Simulation summary

Task: estimate the LC-ωPBE-D3(BJ)/SMD//B3LYP-D4 result for the aqueous cleavage of the Hf-O bond of Hf(OH)2F-OHf(OH)3 (a cluster model of HfO2) by acid hydrolysis with H3O⁺ (3 further explicit waters, etchant at 1 mol/L, hydrolysis) (remark: this method missed its lab check; the metal has fewer neighbors than in many solids, so may react far more easily than its film; the metal may hold too few waters; ωB97M-V's barriers on metals are below measured ones; forms with a further bridge, which can be much lower, were left out).
Answer: Gibbs energy barrier at 25 °C (largest rise from the reactants or any minimum reached first) 64.1 kJ/mol and log10 of the Eyring rate per bond in s⁻¹ (25 °C, 1 mol/L of etchant) 1.6

Q: What does optB88-vdW//rev-vdW-DF2 give for BH2F adsorbed on the Mo(111) surface (remark: the same calculation in rev-vdW-DF2 missed its lab check on binding energies)?
A: The harmonic free energy of adsorption at 10 Pa (200 °C) is -0.59 eV, the harmonic free energy of adsorption at 10 Pa (300 °C) is -0.34 eV and the harmonic free energy of adsorption at 10 Pa (400 °C) is -0.08 eV.

Task: estimate the RPBE//rev-vdW-DF2 result for AlH(hfac) adsorbed on Al-terminated θ-CuAl2(001) (hfac: hexafluoroacetylacetonate) (remark: the same calculation in rev-vdW-DF2 missed its lab check).
Answer: formation energy (against Al(s), H2O(g), CH4(g), HF(g) and H2(g)) 9.32 eV

Task: estimate the ωB97M-V/SMD//B3LYP-D4 result for the aqueous cleavage of the Si-O bond of Si(OH)3-OH by HF2⁻ (no further explicit waters, etchant at 1 mol/L, associative path) (remark: this method missed its lab check; with so few waters the separated reactants lie too high, so the etchant seems too reactive).
Answer: gas-phase electronic part of the Gibbs energy barrier at 25 °C 40.0 kJ/mol, continuum solvation part of the Gibbs energy barrier at 25 °C -13.3 kJ/mol, zero-point part of the Gibbs energy barrier at 25 °C 4.8 kJ/mol, thermal enthalpy part of the Gibbs energy barrier at 25 °C -1.5 kJ/mol and entropic (-TΔS) part of the Gibbs energy barrier at 25 °C 4.9 kJ/mol

Task: estimate the HSE06 + a hydrogenic model with r²SCAN's band mass result for the Cu interstitial in B-Ta2O5 [C2/c, monoclinic] (remark: a lower state may be missing; less sure for a partly filled d or f shell; the host's gap is unsure; this method missed its lab check).
Answer: transition level above valence band (+1/0) 4.73 eV and transition level below conduction band (+1/0) 0.03 eV

Q: What does RPBE on rescaled r²SCAN geometries give for a freestanding (110) thin film (t = 0.84 nm) of cubic RhAl [Pm-3m, cubic] (4 ML, T = 300 K, I ∥ [1-10]) (remark: not checked against measurements)?
A: The ballistic conductance per width (Fermi level shifted by -0.2 eV) is 4.92 G₀/nm, the ballistic conductance per width (Fermi level shifted by -0.1 eV) is 4.79 G₀/nm, the ballistic conductance per width (Fermi level shifted by +0.1 eV) is 5.08 G₀/nm and the ballistic conductance per width (Fermi level shifted by +0.2 eV) is 6.03 G₀/nm.

Q: What does rev-vdW-DF2 give for CH2NH on the Al/Co-terminated (110) surface of CoAl?
A: The shortest bond from adsorbate C to surface Co is 2.04 Å, the shortest bond from adsorbate C to surface Al is 2.47 Å, the shortest bond from adsorbate H to surface Co is 1.64 Å, the shortest bond from adsorbate N to surface Al is 1.95 Å, the shortest bond from adsorbate N to surface Co is 1.98 Å and the longest C-H bond length within the adsorbate is 1.22 Å.

Q: What does a collision-limit estimate on PBE0-D3(BJ) give for the gas-phase reaction WCl2(NMe2)4 → WCl(NMe2)4 + Cl (remark: not checked against measurements; the functionals disagree widely)?
A: The log10 of an upper bound on the high-pressure rate constant in s⁻¹ (200 °C) is -14.7, the log10 of an upper bound on the high-pressure rate constant in s⁻¹ (300 °C) is -9.1 and the log10 of an upper bound on the high-pressure rate constant in s⁻¹ (400 °C) is -5.3.

Q: What does r²SCAN give for a Zn atom (bonded to 4 O; to 5 O without the defect; 3.89 Å from the defect) at an O vacancy (charge +2; the missing O was bonded to 1 In, 1 Ga and 1 Zn; nearest metals Zn at 1.7 Å, In at 2.1 Å, Ga at 2.9 Å, Zn at 3.2 Å and Zn at 3.5 Å) in amorphous phase of InGaZnO4 (270 K/ps quench) (remark: such values missed their lab check; a learned potential made the glass; includes a lasting rearrangement of the glass)?
A: The quadrupole coupling C_Q of ⁶⁷Zn is -20.3 MHz and the field-gradient asymmetry η is 0.84.

Task: estimate the rev-vdW-DF2//r²SCAN+rVV10 result for the reaction HF(g) → HF(surface, split or whole) on HF/InP(110) (6.1 molecules nm⁻² adsorbed on the clean surface) (1.47 nm² surface cell) (remark: r2SCAN+rVV10 missed its lab check on metals).
Answer: mean reaction energy (from zero up to this coverage) -0.89 eV and mean reaction energy (from 4.1 per nm² up to this coverage) -0.69 eV

Q: What does transition-state theory on ωB97M(2)//PBE0-D3(BJ) give for the gas-phase reaction Sn(iPr)(NMe2)3 + H2O → Sn(NMe2)3(OH) + C3H8 (remark: not checked against measurements; the barrier from the reactants' complex may be much higher)?
A: The log10 of the rate per molecule in s⁻¹ under 100 Pa of the co-reactant (200 °C) is -13.7, the log10 of the rate per molecule in s⁻¹ under 100 Pa of the co-reactant (300 °C) is -10.8 and the log10 of the rate per molecule in s⁻¹ under 100 Pa of the co-reactant (400 °C) is -8.8.

Task: estimate the r²SCAN + Boltzmann transport with a constant mean free path result for 1T-TiTe2 [P-3m1, trigonal] (r²SCAN geometry) (remark: not checked against measurements; without dispersion, so weakly bound layers or chains may lie too far apart; the lattice has imaginary phonons at 295 K in one or more functionals).
Answer: transverse orbital magnetoresistance Δρ/ρ (averaged over three axes, with field times mean free path at 100 T nm) 1.4 %, transverse orbital magnetoresistance Δρ/ρ (averaged over three axes, with field times mean free path at 1000 T nm) 50 %, longitudinal orbital magnetoresistance Δρ/ρ (averaged over three axes, with field times mean free path at 100 T nm) 0.53 % and longitudinal orbital magnetoresistance Δρ/ρ (averaged over three axes, with field times mean free path at 1000 T nm) 13 %

Task: estimate the HSE06-D3//r²SCAN+rVV10 result for NF3 adsorbed on amorphous Si3N4 with 4.3 NH2 and 4.3 NH per nm² (coverage 0.86 per nm², intact) (remark: not checked against measurements; one small patch, and a learned potential made the glass; the surface is metastable, as it has a lower form; at best metastable, as a reacted form is lower in r2SCAN+rVV10).
Answer: adsorption energy (negative if bound) -0.19 eV

Q: What does r²SCAN+rVV10 give for a metal-ferroelectric-metal stack of (001)-oriented Pca2_1 Hf0.5Zr0.5O2 and Ir(001) electrodes at zero bias (8 cation planes in the ordered alloy film, lattice mismatch taken up by straining the fcc iridium, sharp-interface monodomain model, polarization relative to the cubic fluorite parent) (remark: not checked against measurements; the electrode is strained by up to 7.4%; an electrode reconstructed)?
A: The out-of-plane polarization in the film's middle as a share of the bulk's is 113 %.

Task: estimate the r²SCAN result for an O atom (bonded to 4 In; 3.18 Å from the defect) at an O vacancy (charge 0; the missing O was bonded to 2 In, 1 Ga and 1 Zn; nearest metals In at 1.7 Å, Zn at 1.9 Å, In at 2.5 Å, Ga at 2.6 Å and Zn at 3.5 Å) in amorphous In-Ga-Zn oxide (In:Ga:Zn = 4:2:3) (remark: not checked against measurements; a learned potential made the glass; it may ionize in a larger cell; with the core hole its sign may differ).
Answer: initial-state O 1s binding-energy shift (relative to its element's mean in the defect-free film) 0.30 eV and initial-state O 1s binding-energy shift (relative to the same atom without the defect) -0.05 eV

Q: What does RPBE on PBEsol geometries give for Ag on Ru's site at the basal ⟨a⟩ edge dislocation in Ru [P63/mmc] (Burgers vector 1/3⟨11-20⟩, line along ⟨1-100⟩, glide plane (0001), one defect per 9.3 Å of line) (remark: the same calculation in r2SCAN missed its lab check in other metals)?
A: The binding energy to the dislocation (positive if they attract) is 1.58 eV.